Computed values

r2SCAN+rVV10 predicts that Fe₂CoPt (No. 123) has a largest atomic moment of 3.17 μB, a magnetisation of 0.00 T, a size of the spin polarisation at Fermi level of 0.0 % and a lead of parallel spins over the best other order of -4 meV per magnetic atom. r2SCAN+U predicts that LiFeCrNbO₆ (No. 146) has a largest atomic moment of 3.91 μB, a magnetisation of 0.23 T and a lead of parallel spins over the best other order of -103.3 meV per magnetic atom.